Formula & Symmetry & Method & Result \\
\hline
CuZnS2 & R3m & DFT-r2SCAN & CIE L* 31; a* 42; color parameter b* -3; C*ab 42 \\
Cu2ZrTe2Se & C2/m & DFT-r2SCAN & mean atoms-in-molecules (AIM) charge on Cu 0.21 e; mean atoms-in-molecules (AIM) charge on Zr 1.77 e; mean atoms-in-molecules (AIM) charge on Te -0.72 e; mean atoms-in-molecules (AIM) charge on Se -0.74 e \\